Au (Fm-3m), B trapped at a vacancy, equilibrated vacancies, P_B2H6 = P_H2 = 1 bar, provided no compound phase forms by PBEsol on rescaled r2SCAN geometries (remark: not checked against measurements) → log10 of the equilibrium concentration of dissolved B in atoms per host atom at 100 °C -20.5, log10 of the equilibrium concentration of dissolved B in atoms per host atom at 400 °C -8.6, log10 of the equilibrium concentration of dissolved B in atoms per host atom at 800 °C -3.0